{"formula": "amorphous titanium lanthanum zirconium oxide (Ti0.37La0.32Zr0.31O1.84)", "xc": "r²SCAN", "remark": "a learned potential made the glass", "zero-frequency dielectric constant": 24.0}
{"formula": "amorphous Sn49In31Al20 oxide", "xc": "r²SCAN", "remark": "a learned potential made the glass", "zero-frequency dielectric constant": 13.5}
{"formula": "a-Te-Ge-Se (29 at.% Ge and 25 at.% Se, balance Te)", "xc": "r²SCAN", "remark": "a learned potential made the glass", "zero-frequency dielectric constant": 17.0}
{"formula": "a-Se-Sb-Ge-Te (20 at.% Sb, 17 at.% Ge and 6 at.% Te, balance Se)", "xc": "r²SCAN", "remark": "a learned potential made the glass", "zero-frequency dielectric constant": 15.2}